Simulation summary

m-ZrO2, substitutional carbon on the oxygen site next to substitutional yttrium on the zirconium site (CO–YZr), charge +2, spin 1/2, on the O site with 3 Zr at a mean 2.09 Å, about C1 symmetry, nucleus: Zr with 7 O at 2.10 to 2.23 Å, 2.93 Å from the atom with the most spin by PBEsol on HSE06 geometries → quadrupole coupling eQVzz/h of ⁹¹Zr 20.9 MHz, net spin on the atom (in its Voronoi cell) 0.015 electrons